First-principles data

| Crystal | Space group | System | Functional | Remark | Result | experiment |
|---|---|---|---|---|---|---|
| BaO (barium oxide) | P6₃/mmc, no. 194 | at 4 GPa | DFT-r2SCAN | - | calculated band gap 2.52 eV | BaO (rocksalt, Fm-3m) at ambient pressure: band gap = 4.0 eV |
| PbBi₂SnO₆ (lead bismuth tin oxide) | R3, no. 146 | - | DFT-r2SCAN | doubtful | effective mass of electrons 0.87 m_e | - |
| ScRuCo₂C (scandium ruthenium cobalt carbide) | P4/mmm, no. 123 | +1% biaxial strain in the (001) plane | optB88-vdW | - | cell volume per atom 12.1 A^3/atom | - |
| CaLa₂SnO₆ (calcium lanthanum tin oxide) | R3, no. 146 | - | MACE-MPA-0 (machine-learned potential) | - | cell volume per atom 15.2 A^3/atom | - |